DFT results

formula	symmetry	case	theory	remark	result
TcIr$_3$(111)	#221	-	RPBE	-	adsorption energy of H by RPBE -0.31 eV; adsorption energy of OH by RPBE 0.10 eV; adsorption energy of H less that of OH by RPBE -0.41 eV
Mg3InTi12N12S6	P-31m	(0001) surface, slab: large	RPBE	-	adsorption energy of H by RPBE 0.87 eV; adsorption energy of OH by RPBE 0.10 eV; adsorption energy of H less that of OH by RPBE 0.77 eV
Ni$_2$InSb(010)	#51	-	RPBE	-	adsorption energy of H by RPBE -0.46 eV
Ba3Ta2O7	I4/mmm	(001) surface, slab: large	RPBE	-	adsorption energy of H by RPBE -0.36 eV
ScHf$_2$ZrC$_2$N$_2$(001)	#51	slab: large	RPBE	-	adsorption energy of H by RPBE 0.56 eV
FeNiAs$_2$(012)	#51	slab: large	RPBE	-	adsorption energy of H by RPBE 0.05 eV; adsorption energy of O by RPBE 0.94 eV; adsorption energy of H less that of O by RPBE -0.89 eV
TlCu$_6$Pd$_{25}$S$_{14}$	#6	-	RPBE	−0.32 eV and −0.06 eV on other faces	adsorption energy of H by RPBE -0.38 eV
Li$_2$Rh$_2$ZnAl$_2$Si(101)	#115	-	RPBE	-	adsorption energy of H by RPBE -0.07 eV
Ga38As33	P-4m2	(001) surface	RPBE	relaxed again to a volume 9% larger than its try's	adsorption energy of H by RPBE -0.64 eV
orthorhombic Co2InSm(0 0 1) slab	No. 51	-	RPBE	-	adsorption energy of H by RPBE -0.27 eV; adsorption energy of N by RPBE -0.04 eV; adsorption energy of H less that of N by RPBE -0.24 eV
rhodium dioxide (RhO$_2$)	#205	(111)-oriented surface, slab: large	RPBE	-	adsorption energy of H by RPBE -1.44 eV
Hf3TaMn3Fe5	P3m1	(10-10) surface	RPBE	-	adsorption energy of H by RPBE -0.84 eV
A15 Mo$_3$Sn(100)	-	slab: large	RPBE	-	adsorption energy of H by RPBE -0.73 eV; adsorption energy of N by RPBE -1.19 eV; adsorption energy of H less that of N by RPBE 0.45 eV
BaCu9Ge4	I4/mcm	(001) surface	RPBE	-	adsorption energy of H by RPBE -0.12 eV; adsorption energy of OH by RPBE -0.48 eV; adsorption energy of H less that of OH by RPBE 0.36 eV
rutile niobium dioxide(100)	-	-	RPBE	-	adsorption energy of H by RPBE 0.36 eV
Co$_2$NiSn$_3$(001)	#65	-	RPBE	-	adsorption energy of H by RPBE -0.75 eV